trigonal SrZn₂Ge₂ (P3̄m1, no. 164); DFT-LDA; formation energy per atom: -0.2 eV atom⁻¹
tetragonal ScAsSe (I4/mmm, no. 139); PET-OMat-S (machine-learned potential); volume: 20 Å³/atom
monoclinic ordered Cs₀.₄Li₀.₆At (C2/m, no. 12); PET-MAD-S 1.6 (machine-learned potential) (remark: doubtful: it relaxed to a cell whose proportions differ from the given one's by over 8%); formation energy per atom: -1.4 eV atom⁻¹
tetragonal MgTiTa (P4/nmm, no. 129); r2SCAN meta-GGA; c-axis resistivity–mean free path product: 23.57 10⁻¹⁶ Ω m²